Calculated properties

Q: What does PET-OMat-S (machine-learned potential) give for intermetallic Ca₄AlSn₃ (I4/mcm, No. 140) (remark: without LO-TO splitting)?
A: The maximum zone-center phonon frequency (no LO-TO splitting) is 245 cm^-1.

Task: estimate the GGA-PBEsol result for AgSn2As3 (Cc) (remark: without LO-TO splitting).
Answer: maximum zone-center phonon frequency (no LO-TO splitting) 223 cm^-1

Q: What does MACE-MPA-0 (machine-learned potential) give for TiSc₄O₄Se₄ (C2/m, No. 12) (remark: without LO-TO splitting)?
A: The maximum zone-center phonon frequency (no LO-TO splitting) is 546 cm^-1.

Q: What does PET-OMAD-S (machine-learned potential) give for Rb2CdSnTe4 (I-42m) (remark: without LO-TO splitting)?
A: The maximum zone-center phonon frequency (no LO-TO splitting) is 188 cm^-1.

Q: What does MACE-MPA-0 (machine-learned potential) give for MoNiB₂ (molybdenum nickel boride) (P2₁/m, No. 11) (remark: without LO-TO splitting)?
A: The maximum zone-center phonon frequency (no LO-TO splitting) is 844 cm^-1.

Q: What does PET-OMat-S (machine-learned potential) give for MnFeAs (manganese iron arsenide) (F-43m, No. 216) (remark: without LO-TO splitting)?
A: The maximum zone-center phonon frequency (no LO-TO splitting) is 281 cm^-1.

Q: What does rVV10 give for Ga₃In₃SeTe₅ (Cm, No. 8) (remark: without LO-TO splitting)?
A: The maximum zone-center phonon frequency (no LO-TO splitting) is 236 cm^-1.

Task: estimate the SevenNet-l3i5 (machine-learned potential) result for Sc₂SnN (scandium tin nitride) (R-3m, No. 166) (remark: without LO-TO splitting).
Answer: maximum zone-center phonon frequency (no LO-TO splitting) 410 cm^-1

Task: estimate the PET-OMat-S (machine-learned potential) result for intermetallic CaLa₃Pt₂ (Pmc2₁, No. 26) (remark: without LO-TO splitting).
Answer: maximum zone-center phonon frequency (no LO-TO splitting) 175 cm^-1

Task: estimate the GGA-PBEsol result for InAl2B2As5 (Cm) (remark: without LO-TO splitting).
Answer: maximum zone-center phonon frequency (no LO-TO splitting) 583 cm^-1

Task: estimate the GGA-PBEsol result for intermetallic Rh₃Cu₇ (C2/m, No. 12) (remark: without LO-TO splitting).
Answer: maximum zone-center phonon frequency (no LO-TO splitting) 262 cm^-1

Q: What does GGA-PBEsol give for Bi₂AgS₃F (P2₁/m, No. 11) (remark: without LO-TO splitting)?
A: The maximum zone-center phonon frequency (no LO-TO splitting) is 295 cm^-1.